Computed values

r2SCAN+rVV10 run on 1L PtSe2 contacted by ZrSiSe finished: unrelaxed work of adhesion = 0.283 J m-2, interface distance d = 3.35 Å, contact work function = 4.90 eV, vacuum level (VL) shift due to the added sheet = 0.155 eV